DFT results

tetragonal YSnSe₂O [P4/nmm] by LDA -> density of states within about 0.4 eV of the Fermi level 0.215 states/eV per atom
hexagonal InGaSe₂ [P6̄m2], neutral antisite In on the Se sublattice (site 1 of 4), simulation box of 48 atoms by optPBE-vdW (remark: doubtful) -> net spin moment of the cell 0.337 μB, largest spin moment on one atom 0.026 μB